Calculated properties

Calculations on a bilayer of H-MoSTe (S-Mo-Te from the bottom) in AbA CaC stacking (stacking sequence read from the bottom up, capital letters denote anions) with r2SCAN+rVV10 (remark: not checked against measurements; rough, as the gap is nearly or fully closed) yield a total energy relative to the AbA BcB configuration of 13.87 meV per unit cell, a potential step ΔV (upper minus lower vacuum) of 2609.6 mV and an interlayer charge transfer (electrons moved from the lower to the upper layer) of 11.50 ×10¹² cm⁻².
With DFT-LDA, we obtain for wurtzite AlN co-doped with Mg (8.33% of cation sites) and Zr (8.33% of cation sites) (film orientation (0001), biaxial strain -2%, one Al40Mg4Zr4N48 SQS, switching path: uniform, via layered hexagonal) (remark: not checked against measurements) a polarization reversal barrier of 446.2 meV per formula unit, an E_reversed − E_initial (dopants fixed in place) of 5.8 meV per formula unit and a Ps along c (ΔP/2) of 135.9 μC/cm².
With rev-vdW-DF2, we obtain for adsorbed O2 on Ir(211) (cyclopentadienyl precoverage 1.6 nm⁻²) (supercell area of 1.82 nm²) a shortest O–Ir bond length between adsorbate and surface of 1.92 Å and a d_O–O of the adsorbed species of 1.48 Å.
Calculations on the reaction Mo(Cp)* + H* → Mo* + CpH* on Si-terminated Mo5Si3(110) with optB88-vdW//rev-vdW-DF2 (remark: the same calculation in rev-vdW-DF2 missed its lab check) yield an activation barrier with respect to the separately adsorbed reactants of 3.65 eV.
With r²SCAN, we obtain for an O atom (bonded to 4 In; 3.74 Å from the defect) at an O vacancy with one H 2.7 Å away (charge -1; as H on metal; the missing O was bonded to 4 In; the metals nearest to the vacant site are In at 1.9 Å, In at 2.3 Å, In at 2.6 Å, In at 2.7 Å and In at 2.8 Å) in amorphous phase of In-Ga-Zn-O with 3:1:1 cation stoichiometry (remark: not checked against measurements; a learned potential made the glass; it may ionize in a larger cell; metals trap two of the electrons, and in HSE06 such forms are almost never as stable as charge +1; without the cell's charged background, about 0.2 eV higher per unit of positive charge; with the core hole its sign may differ) an initial-state chemical shift of the O 1s binding energy from its mean in the defect-free film of 0.03 eV and a change in the atom's initial-state O 1s binding energy on introducing the defect of -0.12 eV.
With harmonic transition-state theory on RPBE//rev-vdW-DF2, we obtain for CH2C(CH2)NH* → CH2C(CH2)N* + H* on Al/Cu-terminated η2-CuAl(001) (axes b < c < a) a decadic logarithm of the forward rate coefficient in s⁻¹ at 200 °C of -3.4, a decadic logarithm of the forward rate coefficient in s⁻¹ at 300 °C of -0.5, a decadic logarithm of the forward rate coefficient in s⁻¹ at 400 °C of 1.6 and a log10 of the reverse rate coefficient in s⁻¹ per surface site at 300 °C, for unit coverages of the reacting species of 2.5.
With RPBE on rescaled PBEsol geometries, we obtain for the step edge parallel to [011] between (100) terraces of nickel (Fm-3m, no. 225) (obtained from the unreconstructed stepped (5 -1 1) surface with single-layer steps and 6.1 Å terraces) (remark: the same calculation in r2SCAN+rVV10 missed its lab check) a ledge formation energy per edge repeat unit of 159 meV and a step formation energy β per unit length of 63.2 meV/Å.
With LAK on r2SCAN geometries, we obtain for an O atom (bonded to 3 In and 1 Ga; 2.87 Å from the defect) at an O vacancy holding two H (charge 0; as two H on metals; the missing O was bonded to 2 In and 2 Ga; nearest metals In at 1.9 Å, Ga at 2.1 Å, In at 2.1 Å, Ga at 2.9 Å and Ga at 3.4 Å) in non-crystalline In-Ga oxide of metal composition In:Ga = 2:1 (remark: such values missed their lab check; a learned potential made the glass; includes a lasting rearrangement of the glass) a NQCC C_Q for ¹⁷O of -1.97 MHz.
With r2SCAN on HSE06 geometries, we obtain for the Ge(Y)-Zr(Y) complex in cubic yttrium(III) oxide (charge +1, spin 1/2, on the Y site with 6 O at a mean 2.28 Å and the Y site with 6 O at a mean 2.28 Å, about C1 symmetry, nucleus: O with 1 Ge at 1.85 Å and 3 Y at 2.34 to 2.52 Å, 1.85 Å from the atom with the most spin) (remark: this charge is never the stable one; in a test radical the isotropic part was over 25% off the all-electron value) an a_iso(¹⁷O) of -50.6 MHz and an electron–nuclear dipolar coupling constant T for ¹⁷O (A∥ = A_iso + 2T) of -13.0 MHz.
With HSE, we obtain for a Si vacancy with added 2 H near the interface of SiO2 on the polar faces of 4H-SiC (0.7 Å deep in 4H-SiC, interface 1, Si-face (0001) 4H-SiC/SiO2) (remark: one site in one model) a net spin magnetic moment in charge state -1 of 1 μB and a maximum on-site spin moment from Hirshfeld partitioning, on C, charge state -1 of 0.59 μB.
With harmonic transition-state theory on optB88-vdW//rev-vdW-DF2, we obtain for the reaction Al(CH3CH(CH2)CH3)(iPr-amd)* → Al(CH3CH(CH2)CH3)* + iPr-amd* on Al-terminated NiAl(100) (iPr-amd: N,N'-diisopropylacetamidinate) (remark: the same calculation in rev-vdW-DF2 missed its lab check on barriers; DFT didn't follow the whole path) a decadic logarithm of the forward rate coefficient in s⁻¹ at 200 °C of 3.0, a decadic logarithm of the forward rate coefficient in s⁻¹ at 300 °C of 4.8, a decadic logarithm of the forward rate coefficient in s⁻¹ at 400 °C of 6.1 and a log10 of the reverse rate coefficient in s⁻¹ per surface site at 300 °C, for unit coverages of the reacting species of -0.3.
Calculations on an ordered monolayer of the alcohol C10H5F17O (R-OH → RO* + ½ H2, R = 1H,1H,2H,2H-perfluorodecyl) on pristine Pt(111) (3 molecules per square nanometre, with 1 in the computational cell) with optB88-vdW on rev-vdW-DF2 geometries (remark: not checked against measurements; noisy by about 0.05 eV) yield a surface work function prior to functionalisation of 5.99 eV.
With GGA-PBEsol, we obtain for AlAs (F-43m) (in compression along [100], other stresses relaxed) (remark: not checked against measurements) an ideal strength in compression (first peak of true stress vs. strain) of 6.98 GPa and a nominal compressive strain at the stress maximum of 20 %.
With ωB97M-V/C-PCM//B3LYP-D4 with no outer waters, we obtain for [Y(H2O)8]³⁺(aq) + C10H12N2O8⁴⁻(aq) ⇌ [Y(C10H12N2O8)(H2O)2]⁻(aq) + 6 H2O (ligand, in any protonation state: ethylenediaminetetraacetate) (remark: the same calculation in ωB97M-V/SMD missed its lab check) a log₁₀ K_bind (25 °C) of 68.6.
With r²SCAN, we obtain for P63mc GaN containing 1.2×10²¹ cm⁻³ of Sn_N substitutional defects (2.78% of N sites) (without spin-orbit coupling, periodic arrangement of neutral dopant atoms, undoped bulk r2SCAN cell dimensions) (remark: not checked against measurements) a doping-induced shift of the lowest level of the split valence band edge (majority spin) of -0.119 eV, a spectral weight of the lowest level of the split valence band edge (majority spin) of 79 %, an energy of the second-lowest majority-spin VBM-derived level relative to the undoped VBM of 1.621 eV and a majority-spin spectral weight of the second-lowest VBM sublevel of 11 %.
Calculations on the product complex of the gas-phase protolysis Ni(CH2CHCH2)Cp + CH3CH(CH3)OH → Ni(CH3CH(CH3)O)Cp + CH3CHCH2 (singlet spin state) with ωB97X-D3(BJ) yield a ΔS(298 K, 1 bar) relative to separated reactants of -174.4 J/(mol K), a Hirshfeld group charge Q of the atoms originating from the first reactant of 0.24 e and an absolute net spin density on the first-reactant fragment of 0.01.
Calculations on the reaction O-H* + NiCp2 → O-Ni(C5H5)* + CpH (first ligand exchange) on hydroxylated monoclinic HfO2(-111), with 2.3 terminal OH and 2.3 bridging OH per nm² (1.31 nm² cell) with RPBE//r2SCAN+rVV10 (remark: r2SCAN+rVV10 missed its lab check on barriers; a higher saddle may lie on the way; a spin crossing wasn't calculated; the saddle may be that of another motion) yield a ΔE‡ (largest minimum-to-saddle-point energy rise) of 1.40 eV, an ETS − E(separated reactants) of 1.74 eV, a reverse reaction barrier, largest minimum-to-saddle-point rise of 0.79 eV and an Ea,overall incl. desorption (largest energy increase from any state to a later one) of 1.74 eV.
With rev-vdW-DF2, we obtain for the band of the symmetric Al-O stretch of OH bonded to Al (mixed with the Al-O stretch of O bonded to Al and Si; bend of OH bonded to Al; one mode per cell) at the reacting site before the step Al-O-H* + Hf(NMe2)4 → Al-O-Hf(NMe2)3* + HNMe2 (earlier: AlMe3 monomer binds at O-H and loses Me as CH4, then H2O replaces the grafted group's Me with OH, releasing CH4 (twice)) on α-cristobalite SiO2(101) surface with 4.9 single silanol groups per nm² (1.6 nm² surface cell) (remark: such values missed their lab check in r2SCAN+rVV10; less sure, as it couples to atoms that were held) a harmonic vibrational wavenumber ν̃ of 771 cm^-1.
Calculations on the recoil ejection of Cl from the surface of copper (110) (clean starting surface, added chlorine coverage 8.4 nm⁻²) (outward normal impulse on the chlorine atom, bound to the surface via 3 copper neighbors and recessed 0.41 Å from the highest atom, recoil energy 3.584 eV, one trajectory in a 0.72 nm² cell at 0 K) with r2SCAN molecular dynamics yield a pull-back force on Cl at 13.51 fs of 1.62 eV/Å, a pull-back force on Cl at 25.26 fs of 1.69 eV/Å, a pull-back force on Cl at 42.09 fs of 1.28 eV/Å, a pull-back force on Cl at 63.18 fs of 0.85 eV/Å and a pull-back force on Cl at 84.67 fs of 0.54 eV/Å.
With rev-vdW-DF2, we obtain for the band of the wag of NH2 bonded to two Si (one mode per cell) at the reacting site after the step N-MoF5* + N2H4 → N-MoF4(NHNH2)* + HF (earlier: MoF6 binds at N-H and loses F as HF; one surface proton had also moved) on (0001) surface of β-Si3N4 bearing 6.0 NH2 and 6.0 NH per square nanometer (1.5 nm² surface cell) (remark: not checked against measurements; the product may have lower forms) a per-cell infrared absorption intensity for light polarized normal to the surface of 13 km/mol.
Calculations on CrO2Cl2 + NH3 → Cr(NH2O)(OH)Cl2 (addition, gas phase) with r2SCAN-D4 on a saddle from the learned potential OrbMol-v2 (remark: not checked against measurements; DFT didn't confirm this saddle) yield an electronic energy of the transition state for step 2 of 2 on the singlet pathway relative to the separated reactants of 142.4 kJ mol⁻¹.
Calculations on a Zn atom (with a share of the trapped electrons; neighbours O at 1.95, 2.01 and 2.04 Å; nearest metal In at 2.60 Å; 4.8 Å from the defect) at interstitial H (charge -1; as a hydroxyl; nearest metals Ga at 2.5 Å, Zn at 2.7 Å, Ga at 2.8 Å, Zn at 2.9 Å and In at 2.9 Å) in amorphous phase of In-Ga-Zn-O with 1:3:6 cation stoichiometry with r²SCAN (remark: a learned potential made the glass; metals trap two of the electrons, and in HSE06 such forms are almost never as stable as charge +1; includes a lasting rearrangement of the glass) yield a number of s electrons gained within the atom's sphere on introducing the defect of 0.06.
With ωB97X-D3(BJ), we obtain for gaseous CoCl2(thf)⁺ (quintet, cation of: dichloro(tetrahydrofuran)cobalt) a distance from the cobalt centre to a ligand chlorine atom of 2.046 Å, a Co-O internuclear distance of 1.886 Å, an angle between two Co–Cl bonds of 126 deg and a Cl–Co–O angle of 117 deg.
Calculations on the aqueous oxidation of the Si-C bond of Si(OSiH3)2(OH)-CH3 (a cluster model of a low-k organosilicate) by H2SO5 (3 further explicit waters, etchant at 1 mol/L, its parts already together, multistep oxidation) with ωB97M-V/SMD//B3LYP-D4 (remark: this method missed its lab check; probably too high, as this functional overestimates saddles with a long O-O bond) yield a Gibbs energy of the second transition state relative to the separated reactants (C-O forms, Si-C breaks, O-O breaks and 2 H transfers, 25 °C) of 173.6 kJ/mol.